DFT results

r²SCAN+U predicts that monoclinic TlIn2NpCl6 (C2/m, monoclinic) has a shortest Np–Cl bond length of 2.72 Å, a shortest In–Cl bond length of 3.09 Å and a shortest Tl–Cl bond length of 3.17 Å.
r²SCAN+rVV10 predicts that monoclinic RbNa3Ga4Se6 (C2/m, monoclinic) has a ΔHf of -1.0 eV/atom.
r²SCAN+U predicts that MgV(CO3)2 (R-3) has a stiffness matrix element C11 of 267 GPa, a stiffness matrix element C12 of 83.9 GPa, a stiffness matrix element C13 of 72.9 GPa, a stiffness matrix element C33 of 146 GPa, a stiffness matrix element C44 of 64.6 GPa and a stiffness matrix element C14 of 27.0 GPa.
r²SCAN predicts that orthorhombic LiCuPa2S5 (Cmc21, orthorhombic) has an energy above the hull (EAH) of 31 meV per atom, a cohesive energy per atom of 5.25 eV/atom, a volumetric mass density of 6.81 g/cm3 and a formation energy per atom including spin-orbit coupling of -1.588 eV/atom.
r²SCAN gives cubic Sc4Ru7Si6 (Im-3m, cubic) a shear modulus of 90.1 GPa, an elastic modulus of 232 GPa, a Poisson ratio of 0.29, a volumetric mass density of 6.87 g/cm3, a bulk modulus of elasticity of 183 GPa and a universal elastic anisotropy index of 0.01.
r²SCAN+rVV10 shifted to the HSE06 gap predicts that monoclinic silicon diselenide (P21/c, monoclinic) has a long-wavelength refractive index of 2.38, an ε_inf of 5.68, an index of refraction n for 589 nm light of 2.51, a long-wavelength refractive-index anisotropy of 0.169, a birefringence at 589 nm of 0.204 and an Abbe's number of 15.
r²SCAN gives monoclinic Sr2ZnMoO6 (P21/c, monoclinic) a computed direct band gap of 2.72 eV.
r²SCAN gives orthorhombic MgHfPt (Pnma, orthorhombic) a DOS(EF) (with SOC) of 0.43 per eV per atom and an E_coh with spin-orbit coupling of 5.15 eV/atom.
r²SCAN gives monoclinic PbAl2GeO6 (C2/c, monoclinic) a principal EFG component Vzz at the Ge site of -7.08 ×10²¹ V/m², a Ge quadrupolar asymmetry parameter ηQ of 0.27, a magnitude of the Ge quadrupole coupling constant of 33.5 MHz and a highest NQR transition frequency for Ge of 5.56 MHz.
r²SCAN predicts that Sr2Au4InGa3 (P-4m2) has an Au 5d electron count per atom (filled states) of 9.6, an Au 5d-band center vs. EF (occupied states) of -5.00 eV, an In 5s electron count per atom (filled states) of 1.3, an In 5s-band center vs. EF (occupied states) of -5.65 eV, an In 5p electron count per atom (filled states) of 2.4 and an In 5p-band center vs. EF (occupied states) of -3.08 eV.
r²SCAN predicts that cubic ErTl3 (Pm-3m, cubic) has an average Bader volume of Er of 18.5 Å3 and an average Bader volume of Tl of 28.5 Å3.
r²SCAN predicts that K2Cr2VS6 (C2/m) has a computed direct band gap of 0.15 eV.